First-principles data

Crystal, Symmetry, Theory, Calculated bandgap energy [eV]
ordered In0.5Al0.5Cl2, "P2_1/c, #14", hybrid DFT (HSE06), 5.03